Bi2O2Te (I4/mmm) | DFT (r2SCAN) | r2SCAN electronic dielectric constant: 13.31
Si: silicon with 3 C and 2 N added, structure 0bda83 | PBEsol | total energy change from the initial state: -4.62 eV